Computed values

orthorhombic AuCuAl4 [Cccm], -2.4% [100] uniaxial strain by PBE → D(E) averaged from about 0.4 eV below to about 0.4 eV above E_F 0.341 states/eV per atom, elastic strain energy 3.556 meV per atom, uniaxial normal stress (compression negative) -3.806 GPa
monoclinic HfMoO4 [P21] by TPSS → D(E) averaged from about 0.4 eV below to about 0.4 eV above E_F 0.379 states/eV per atom
orthorhombic NbMo3S8 [Pmm2], (010) plane strained biaxially by +2.4% by r²SCAN+rVV10 → D(E) averaged from about 0.4 eV below to about 0.4 eV above E_F 0.214 states/eV per atom
orthorhombic Hf3TiSi8 [C222], (001) plane strained biaxially by +2% by PBE → D(E) averaged from about 0.4 eV below to about 0.4 eV above E_F 0.347 states/eV per atom, elastic strain energy 12.86 meV per atom, mean in-plane normal stress in the tension-positive convention 6.322 GPa
half-Heusler HoPtBi by WC (remark: doubtful: the average over energy may be far from the value at the Fermi level itself, and can even change the other way) → D(E) averaged from about 0.4 eV below to about 0.4 eV above E_F 3.416 states/eV per atom
cubic CoCr2O4 [Fd-3m] by PBEsol (remark: doubtful: a missing or small moment may come from starting with too little spin, or none) → D(E) averaged from about 0.4 eV below to about 0.4 eV above E_F 1.108 states/eV per atom
Ta3AlC2 MAX phase, [0001] axis strained by +2%, remaining dimensions unchanged by LAK → D(E) averaged from about 0.4 eV below to about 0.4 eV above E_F 0.157 states/eV per atom
trigonal TiMo3Se4Te4 [P3m1], +2% biaxial strain parallel to (0001), zero out-of-plane strain by SCAN → D(E) averaged from about 0.4 eV below to about 0.4 eV above E_F 0.282 states/eV per atom
Ga2InB3As6 [P3m1] by LDA → D(E) averaged from about 0.4 eV below to about 0.4 eV above E_F 0.394 states/eV per atom
Zr2Pt3Se10 [P-3m1] by GFN1-xTB (tight binding) (remark: doubtful: it relaxed to a cell whose proportions differ from the given one's by over 8%) → D(E) averaged from about 0.4 eV below to about 0.4 eV above E_F 0.534 states/eV per atom
monoclinic HfW2MoO8 [P2/m] by r2SCAN → D(E) averaged from about 0.4 eV below to about 0.4 eV above E_F 0.365 states/eV per atom
YBa2Cu3O7 [Pmmm] by WC (remark: doubtful) → D(E) averaged from about 0.4 eV below to about 0.4 eV above E_F 0.344 states/eV per atom